Simulation summary

Sn_3 on Si(111) terminated with 1 ML CH3, counted as one CH3 per top Si atom, lowest form found, unreacted with the surface
functional: rev-vdW-DF2
remark: the same calculation in r2SCAN+rVV10 missed its lab check; may include a change of the surface itself; the program warned about an electronic state
Eb/n relative to isolated gas-phase atoms (positive = bound): 2.00 eV